First-principles data

compound; case; functional; remark; S 2p3/2 core-electron binding energy (CEBE) from E_F on a scale anchored to one measured line [eV]
clean Ru(0001); "S atom (in C6H13S; bonded to C, and to 3 Ru of the surface) of reacted HexSH (split into C6H13S (on Ru) and H (on Ru)), coverage 0.99 × 10¹⁴ cm⁻²"; PBEsol ΔSCF on r2SCAN+rVV10 geometries; "its lab check passed, but had no case like this; other products may be lower"; 162.87
pristine (010) facet of Pnma NiSi (smallest lattice constant b); S atom (bonded to 2 Si and Ni of the surface) of adsorbed atomic S, coverage 0.89 × 10¹⁴ cm⁻²; PBEsol ΔSCF on r2SCAN+rVV10 geometries; "its lab check passed, but had no case like this; the thin slab distorts; the surface is metastable, as it has a lower form; a bond of the surface opens"; 161.89